Calculated properties

| formula | symmetry | theory | formation energy per atom [eV/atom] |
|---|---|---|---|
| W$_2$TeSe$_3$ | R3m | r2SCAN | -0.47 |
| NaAgNi2V2O8 | P-1 | r2SCAN+rVV10 | -1.91 |
| L10 NbIr | - | r2SCAN | -0.59 |
| HfAl$_8$C$_7$ | R3m | r2SCAN | -0.23 |
| NaTh2Ga2Ge2N2 | R-3m | r2SCAN+rVV10 | -0.98 |
| Hf$_6$Pd$_4$Pt$_4$Al$_3$Sn$_3$ | P-4m2 | r2SCAN | -0.96 |
| BeGeN2 | I-42d | r2SCAN | -0.76 |
| Li$_6$CdZn$_5$V$_5$SbO$_{24}$ | P1 | PBEsol | -2.03 |
| AlNbTe2Br5 | C2/m | r2SCAN+rVV10 | -0.90 |
| ThAu$_2$InAl | P4/nmm | r2SCAN | -0.65 |
| Ca$_2$MnO$_4$ (dicalcium manganate) | Pbam | HSE06 | -2.48 |
| Li4Ca4Sb3As | Pmn21 | r2SCAN+rVV10 | -1.13 |